Relaxed structures from a DFT study of these cases:
- solid Fe(C12H12) (C12H12 has SMILES c1c[cH-]c(CCc2ccc[cH-]2)c1); molecular crystal
- gaseous Fe(C12H12) (C12H12 has SMILES c1c[cH-]c(CCc2ccc[cH-]2)c1)

They can include metastable forms, forms that only their symmetry keeps from distorting, and reference structures, such as a clean host or a free molecule. Many lattices were held, and may come from another functional.

The crystal (Fe(C12H12)), relaxed in rev-vdW-DF2 with the lattice free:
{"group": "Pbca", "cell": {"a": 7.362, "b": 12.277, "c": 19.286}, "sites": [["C", "8c", 0.0051, 0.706, 0.2873], ["C", "8c", 0.0467, 0.0831, 0.7071], ["C", "8c", 0.0657, 0.7363, 0.9666], ["C", "8c", 0.1008, 0.1933, 0.691], ["C", "8c", 0.106, 0.6563, 0.3506], ["C", "8c", 0.1107, 0.6296, 0.9913], ["C", "8c", 0.1436, 0.0101, 0.6621], ["C", "8c", 0.1596, 0.745, 0.4019], ["C", "8c", 0.2308, 0.1597, 0.8886], ["C", "8c", 0.2368, 0.5821, 0.9433], ["C", "8c", 0.2375, 0.1867, 0.6374], ["C", "8c", 0.2389, 0.5741, 0.6189], ["Fe", "8c", 0.0022, 0.6254, 0.8927], ["H", "8c", 0.0131, 0.6001, 0.3777], ["H", "8c", 0.0332, 0.2086, 0.0102], ["H", "8c", 0.0557, 0.5897, 0.0372], ["H", "8c", 0.0586, 0.5608, 0.7557], ["H", "8c", 0.0829, 0.144, 0.2372], ["H", "8c", 0.1044, 0.7317, 0.2478], ["H", "8c", 0.1295, 0.5782, 0.1612], ["H", "8c", 0.1464, 0.1462, 0.8429], ["H", "8c", 0.1482, 0.5439, 0.5787], ["H", "8c", 0.1969, 0.745, 0.1115], ["H", "8c", 0.2041, 0.0011, 0.9475], ["H", "8c", 0.2233, 0.6067, 0.3337]]}

A free molecule (12 C, 1 Fe and 12 H atoms), relaxed in rev-vdW-DF2:
25
pbc="F F F"
H 0.649 -0.195 2.651
H 1.168 -1.846 2.293
H -0.872 -2.353 1.093
H -1.45 -1.383 2.452
H 1.886 -0.212 -2.693
H 2.167 2.158 -1.398
H -1.924 0.622 -2.687
H -1.67 2.681 -0.935
H 1.209 -2.092 -0.866
H 1.658 1.734 1.232
H -1.655 -1.691 -1.296
H -1.248 1.641 1.529
C 0.635 -0.975 1.872
C -0.838 -1.343 1.534
C 1.761 -0.045 -1.625
C 1.911 1.205 -0.943
C -1.759 0.536 -1.616
C -1.623 1.622 -0.692
C 1.425 -1.046 -0.652
C 1.666 0.976 0.451
C -1.64 -0.686 -0.877
C -1.423 1.069 0.619
C 1.33 -0.415 0.641
C -1.398 -0.369 0.51
Fe 0.036 0.407 -0.598
